Computed values

PBE gives the (100) surface of CoAl (space group Pmmn) (5.4 Å film) an E_vac − EF of 4.32 eV.

PBEsol gives body-centered cubic tungsten(111) surface (thickness t = 16.4 Å) an E_vac − EF of 4.27 eV. Experimentally, it has a work function of 4.47 eV (bcc, single crystal, (111) face, field emission retarding potential).

LDA predicts that rhombohedral Ni1 Si4 Ti1(11-20) surface (space group No. 166) (thickness t = 3.6 Å) has an E_vac − EF of 4.43 eV.

PBE gives I substituting for Te in a sheet of HfSeTe (14.3% I) (remark: doubtful) an E_vac − EF of 4.48 eV.